DFT results

Ca2Pd3Ga5 (space group Ibam); DFT-r2SCAN; mean Bader charge (Ca): 1.41 e; mean Bader charge (Pd): -0.93 e; mean Bader charge (Ga): 0.00 e
hexagonal Sc3PdAu2In3 (space group P-62m, No. 189); DFT-r2SCAN; mean Bader charge (Sc): 1.60 e; mean Bader charge (Pd): -1.20 e; mean Bader charge (Au): -1.74 e; mean Bader charge (In): -0.04 e
tetragonal V2Ni9Cu (space group P4/mmm, No. 123); DFT-r2SCAN; mean Bader charge (V): 1.16 e; mean Bader charge (Ni): -0.26 e; mean Bader charge (Cu): 0.02 e
triclinic C28H24CoN6O8 (space group P-1, No. 2); r2SCAN+rVV10; mean Bader charge (N): -1.31 e; mean Bader charge (H): 0.26 e; mean Bader charge (Co): 1.43 e; mean Bader charge (C): 0.37 e; mean Bader charge (O): -1.26 e
cubic NaCu3TiSe4 (space group P-43m, No. 215); DFT-r2SCAN; mean Bader charge (Na): 0.85 e; mean Bader charge (Cu): 0.38 e; mean Bader charge (Ti): 1.60 e; mean Bader charge (Se): -0.90 e
trigonal Pb4AtBr7 (space group P3m1, No. 156); r2SCAN+rVV10; mean Bader charge (Pb): 1.15 e; mean Bader charge (At): -0.41 e; mean Bader charge (Br): -0.60 e
monoclinic Rb2HoYSe4 (space group P2/m, No. 10); r2SCAN+rVV10; mean Bader charge (Rb): 0.79 e; mean Bader charge (Ho): 1.91 e; mean Bader charge (Y): 1.98 e; mean Bader charge (Se): -1.37 e
CaUF6 (space group Fm-3m); r2SCAN+U; mean Bader charge (Ca): 1.72 e; mean Bader charge (U): 2.89 e; mean Bader charge (F): -0.77 e